AlN (aluminum nitride), hafnium at the aluminum position paired with hafnium at the aluminum position, charge +1, spin 1/2, about Cs symmetry, nucleus: Al with 4 N at 1.87 to 1.91 Å, 3.08 Å from the atom with the most spin by r²SCAN on HSE06 geometries -> ²⁷Al CQ -3.19 MHz, site spin magnetisation (Voronoi-cell integration) 0.077 electrons